DFT results

Q: What does SCAN give for germanium at the gallium position (site 2 of 4) in Ga7P6As (Cm) (1 in 14) (remark: doubtful: it includes the strain energy of another functional's geometry)?
A: The substitution energy is 1.81 eV.